At the EAM (force field) level, ordered Zr0.5Ti0.5 (space group Pm-3m, #221) (at 15 GPa) shows an average volume per atom of 18.1 Å³ per atom.
At the GFN1-xTB (tight binding) level, ordered Ga0.5In0.5N (space group R-3m, #166) (-1.2% biaxial strain in the (0001) plane) shows an average volume per atom of 12.4 Å³ per atom.
According to DFT (PBEsol), ordered Ge0.5Si0.5O2 (space group Cmmm, #65) (+1% biaxial strain in the (001) plane) has a hole conductivity effective mass (directional harmonic mean) of 1.288 m₀, a strain energy of 1.993 meV atom⁻¹ and a mean in-plane stress (negative in compression) of 4.139 GPa.
At the SevenNet-l3i5 (machine-learned potential) level, ordered Ge0.75Si0.25O2 (space group C2/m, #12) shows an average volume per atom of 9.2 Å³ per atom.
According to DFT (PBE), ordered Ge0.75Sn0.25 (space group P-4m2, #115) (+1% biaxial strain in the (100) plane) has a DOS within ~0.2 eV of EF of 0.072 states/eV per atom, a strain energy of 1.621 meV atom⁻¹ and a mean in-plane stress (negative in compression) of 1.067 GPa.
At the PET-OMat-S (machine-learned potential) level, RuCoPtNi (space group Pmmm, #47) (remark: without LO-TO splitting) shows a top zone-centre optical mode of 231 cm-1.
At the DFT (PBEsol) level, ordered Ga0.75Al0.25N (space group P3m1, #156) (+1% uniaxial strain along [0001]) shows an average volume per atom of 11.6 Å³ per atom.
At the DFT (PBEsol) level, an atomically thin sheet of ordered W0.5Mo0.5Se2 (+0.8% uniaxial strain along a shortest lattice vector) shows an ionization energy of 5.26 eV.
According to DFT (PBEsol), ZrWMo (space group Imma, #74) has a DOS within ~0.2 eV of EF of 0.502 states/eV per atom.
At the revPBE level, MgSnS2 (space group P4/mmm, #123) (on the lattice of MgSnSe2) shows a theoretical band gap Eg of 0.00 eV.
According to DFT-LDA, CuAu-I ordered InGaAs2 (space group P-4m2) (+1.6% biaxial strain in the (001) plane, other dimensions held) (remark: without LO-TO splitting) has a top zone-centre optical mode of 235 cm-1.
According to PBE+D3, ordered Al0.5Ga1.5O3 (space group R3, #146) has an average electron effective mass of 0.27 m₀.
According to LDA (VWN), Ag6InSn (space group P4/mmm) (+2% biaxial strain in the (100) plane, other dimensions held) has a theoretical band gap Eg of 0.00 eV.
According to DFT (PBEsol), ordered In0.75Ga0.25P (space group Amm2, #38) (+2.25% shear strain between [100] and [010]) has a strain energy of 0.908 meV atom⁻¹ and a τ of 0.536 GPa.
At the PBE+D3(BJ) level, SrAl2B2O7 (space group R32, #155) shows an average electron effective mass of 0.53 m₀.
According to AM05, Al6P5As (space group P3m1, #156) (+2% biaxial strain in the (0001) plane, other dimensions held) has a theoretical direct band gap of 2.094 eV.